DFT results

When the (100) face of HgCd2Mg2TeSe4 (space group C2) (thickness t = 19.4 Å) is calculated with DFT-r2SCAN (remark: doubtful: the cells may differ in a second way, such as a distortion that only some of them made, so their differences needn't come from the stated change), the CBM depth below vacuum is 4.62 eV.